Simulation summary

We ran rev-vdW-DF2 on H2* + O* → OH* + H* over Ru(0001) at an O precoverage of 7.9 per nm² (A = 1.02 nm²) (remark: this method missed its lab check on clean surfaces' barriers) and found that its activation barrier with respect to the separately adsorbed reactants is 0.71 eV, its reverse activation barrier from the separately adsorbed products is 0.90 eV and its change in apparent activation energy relative to the clean surface, both measured from the gas phase is 0.69 eV.
When the reaction H2O* + O* → 2 OH* on Mo(110) precovered with 10.7 O per nm² (A = 1.12 nm²) is calculated with rev-vdW-DF2 (remark: this method missed its lab check on clean surfaces' barriers; the layer rearranges into a lower form than its reference; the layer has a lower arrangement that the search missed), the activation barrier with respect to the separately adsorbed reactants is 0.41 eV.